Computed values

MeCN adsorbed on bare Cu(111), associative (non-dissociative) adsorption at 1.14 nm⁻² by r²SCAN+rVV10 => shortest bond length between an N atom of the adsorbate and an Cu atom of the surface 1.98 Å, largest C-C bond length change, adsorbed minus free molecule -0.009 Å, maximum adsorption-induced C–H bond length change 0.004 Å, maximum adsorption-induced C–N bond length change 0.003 Å